Ag₂InS₄Sc (I-4, No. 82) was studied in AM05+SOC (remark: doubtful: it includes the strain energy of another functional's geometry), where its excess enthalpy over a mechanical mixture of I-42d AgInS₂ and I-42d AgScS₂ equals 7.104 meV atom⁻¹.